Crystal & Symmetry & Theory & Remark & ΔH$_f$ [eV/atom] \\
\hline
In$_2$Al$_3$As$_3$Bi$_2$ & #44 & vdW-DF-cx & doubtful: it includes the strain energy of another functional's geometry & -0.14 \\
Hg2CuTi-type Ti$_2$CoSi & - & SevenNet-l3i5 (machine-learned potential) & - & -0.40 \\